hafnium indium nitride Hf3InN4 [Pm-3m], neutral Hf vacancy (V(Hf)), 32-atom cell by DFT-PBEsol => mean radial shift ⟨Δr⟩ of the defect's first neighbours (negative if inward) 0.089 angstrom, largest displacement magnitude among host-lattice atoms 0.165 angstrom